Computed values

1. K2CdSnI6 in R3, #146: AM05 Debye characteristic temperature from elastic data 97.01 K
2. C4H3N3 in Pc, #7, +1.5% uniaxial strain along [001]: r²SCAN+D3(BJ)-ATM directionally averaged hole effective mass (harmonic mean) 5.592 mₑ, energy relative to the unstrained structure 0.366 meV atom⁻¹, uniaxial stress (tension positive) 0.726 GPa
3. Y3Co3Sn in Cmcm, #63: DFT-r2SCAN (remark: doubtful) average volume per atom 20.3 Å3/atom
4. Ba2ScSnO6 in P4/mmm, #123, P4/mmm order with 67% unlike pairs: PET-OMat-S (machine-learned potential) average volume per atom 14.9 Å3/atom
5. Y6Al2O in Fm-3m, #225: DFT (LDA) mean density of states in a window of roughly ±0.2 eV centred on EF 0.709 states/eV per atom
6. TiPtSi in P63mc, #186: HSEsol mean density of states in a window of roughly ±0.2 eV centred on EF 0.222 states/eV per atom
7. SiO2 in P6322: optB86b-vdW average electron effective mass 0.56 mₑ [experimental value: SiO2 (amorphous): electron mass 0.5 m_e (film, tunnelling effective mass, thermally grown thin oxide, Fowler-Nordheim tunnelling)]
8. In2Ga2ZnCuO8 in Pm, #6, +2% uniaxial strain along [010], other dimensions held: DFT-PBEsol total magnetic moment per atom 0.07 μB/atom
9. TiSn2NbSe8 in P3m1, #156, on the lattice of TiSn2NbS8: HSE06+D3(BJ) mean density of states in a window of roughly ±0.4 eV centred on EF 0.193 states/eV per atom
10. C8H8Fe2N8O4S2 in P-1, #2, at 0.5 GPa: r²SCAN+D3(BJ) (remark: doubtful: a label or description may not fit the structure that was computed; without LO-TO splitting) maximum zone-center phonon frequency (no LO-TO splitting) 3221 cm^-1
11. β-CoGa, +3.6% uniaxial strain along [001], other dimensions held: PET-OMAD-S (machine-learned potential) energy relative to the unstrained structure 8.479 meV atom⁻¹, uniaxial stress (tension positive) 6.153 GPa
12. L12 CrPd3, +1.6% biaxial strain in the (001) plane: DFT-r2SCAN average volume per atom 14.9 Å3/atom